DFT results

barium chloride (space group #189) by r2SCAN -> highest zone-centre vibration of the computed cell 219.9 cm⁻¹
AgZnAlTe3 (space group #1) by PET-OMAD-S+D3(BJ) (machine-learned potential) -> highest zone-centre vibration of the computed cell 342.7 cm⁻¹
Sn2SeS (space group Pm) by LDA -> highest zone-centre vibration of the computed cell 246.3 cm⁻¹
Sn4Si5Ge (space group Imm2) by r2SCAN -> highest zone-centre vibration of the computed cell 426.8 cm⁻¹, energy of mixing from Sn2Si3 and Sn2Ge3 in the Imm2 structure 3.110 meV/atom
BeZnAt4 (space group C2) by HSE06+D3 -> highest zone-centre vibration of the computed cell 415.7 cm⁻¹, energy of mixing from BeAt2 and ZnAt2 in the Ibam structure 7.080 meV/atom
Zn3Ta2O8 (space group Cmce) by r2SCAN -> highest zone-centre vibration of the computed cell 871.6 cm⁻¹
MnInSi (space group Pmmm) by PET-OMat-S (machine-learned potential) -> highest zone-centre vibration of the computed cell 287.3 cm⁻¹
RbKLiBi (space group P21/m) by HSE06 -> highest zone-centre vibration of the computed cell 418.8 cm⁻¹, energy of mixing from Rb2LiBi and K2LiBi in the Cmcm structure 0.557 meV/atom
SrVNO2 (space group P4mm), on the lattice of SrNbNO2 by HSE06 -> highest zone-centre vibration of the computed cell 1092 cm⁻¹
Sr4AsSe2I (space group #10) by HSE06 -> highest zone-centre vibration of the computed cell 167.2 cm⁻¹
CoPt2Ni (space group C2/m) by r2SCAN (remark: doubtful: the differences between the cells may be largely numerical noise or rounding) -> highest zone-centre vibration of the computed cell 239.8 cm⁻¹
ordered Sc0.75Al0.25N (space group #38) by r2SCAN -> highest zone-centre vibration of the computed cell 726.5 cm⁻¹